First-principles data

monoclinic HfO$_2$ (P21/c), epitaxial constraint: polar phase (101), biaxial strain 0%, orientation chosen by lowest energy for this phase by PBEsol (remark: not checked against measurements; the monoclinic phase is strongly distorted; linear only in small fields; functionals disagree widely) -> mean strain-clamped static permittivity, electronic plus ionic 158.4, static permittivity normal to the film (at fixed strain, with its long axis at about 45° to the film's normal, its twofold axis in the film's plane and the normal within its acute angle) 88.1, smallest eigenvalue of the static ε$_r$ tensor at zero strain change 17.1, intermediate principal value of the clamped static dielectric tensor 31.0, ε$_{max}$^S (static, largest principal value) 427.2